Compound; Space group; Functional; Calculated energy gap [eV]
ScNi5Al4; P4/mmm; hybrid DFT (HSE06); 0.00